{"compound": "InSc2N", "space_group": "#194", "method": "r2SCAN+rVV10, from the optical spectrum", "free-carrier plasma energy [eV]": 4.35}
{"compound": "CaPdAs", "space_group": "I41md", "system": "wavelength: 633, thickness: 10", "method": "PBEsol, from the optical spectrum", "free-carrier plasma energy [eV]": 3.79}
{"compound": "Pd2BaP2", "space_group": "#139", "method": "r2SCAN+rVV10, from the optical spectrum", "free-carrier plasma energy [eV]": 4.74}
{"compound": "Zr2Se3", "space_group": "#12", "method": "r2SCAN, from the optical spectrum", "free-carrier plasma energy [eV]": 3.72}
{"compound": "Sn2Sb12P7", "space_group": "#147", "system": "wavelength: 633, thickness: 10", "method": "PBEsol, from the optical spectrum", "free-carrier plasma energy [eV]": 4.49}
{"compound": "ZnCa2Ge3", "space_group": "#194", "method": "r2SCAN, from the optical spectrum", "free-carrier plasma energy [eV]": 1.56}
{"compound": "B2 PdAl", "space_group": "Pm-3m", "method": "r2SCAN+rVV10, from the optical spectrum", "free-carrier plasma energy [eV]": 8.31}
{"compound": "LiMgIrGe", "space_group": "F-43m", "system": "wavelength: 532, thickness: 10", "method": "PBEsol, from the optical spectrum", "free-carrier plasma energy [eV]": 6.52}
{"compound": "Cd2Pd2Ca", "space_group": "#139", "method": "r2SCAN, from the optical spectrum", "free-carrier plasma energy [eV]": 5.39}
{"compound": "Y3CuC4", "space_group": "Immm", "system": "wavelength: 633, thickness: 10", "method": "PBE, from the optical spectrum", "free-carrier plasma energy [eV]": 3.05}
{"compound": "YBaTe2", "space_group": "#194", "system": "wavelength: 633, thickness: 200", "method": "PBEsol, from the optical spectrum", "free-carrier plasma energy [eV]": 3.36}
{"compound": "Sr2Mg2Hg", "space_group": "Immm", "method": "r2SCAN, from the optical spectrum", "free-carrier plasma energy [eV]": 3.50}
{"compound": "SnIn7Ca", "space_group": "#8", "method": "r2SCAN, from the optical spectrum", "free-carrier plasma energy [eV]": 5.46}
{"compound": "W2Sr2O3N3", "space_group": "#166", "method": "r2SCAN, from the optical spectrum", "free-carrier plasma energy [eV]": 4.47}
{"compound": "Cu3CsS3", "space_group": "#189", "method": "r2SCAN+rVV10, from the optical spectrum", "free-carrier plasma energy [eV]": 3.50}
{"compound": "AuPb2SrO6", "space_group": "#65", "method": "r2SCAN, from the optical spectrum", "free-carrier plasma energy [eV]": 2.27}